First-principles data

Calculations on Se replacing I in SbSI in No. 12 (1 in 12) with r2SCAN+rVV10 yield a ΔE_sub of 1.58 eV.